DFT results

crystal	case	method	remark	stable charge across the gap of amorphous In2O3 [e]
H interstitial near the amorphous HfO2/amorphous In2O3 interface	2.3 Å deep in the amorphous In2O3 measured from interface #1, number of bonds: 1 to O for charge +1 e, 2 to In for charge -1 e	TASK	one site in one model; shallow levels aren't counted; includes a wider rearrangement of the stack	1